Computed values

Formula; Case; Functional; Remark; Binding energy of the Mo 3d5/2 photoemission line (zero at the Fermi level, calibrated using one measured line) [eV]; XPS chemical shift of Mo 3d5/2 from the substrate component [eV]
adsorbate-free Mo(110); "surface Mo atom (bonded to 10 Mo, and to C and Al of the adsorbate; 0.1 Å above the adsorbate-free surface's top heavy atom) beside intact adsorbed AlHMe2, adsorbate coverage of 0.89 per nm²"; PBEsol ΔSCF on r²SCAN+rVV10 geometries; "its lab check passed, but had no case like this; partly dissociated, with a bond stretched by over 18%; at best metastable, as a reacted form is lower"; 227.64; -0.25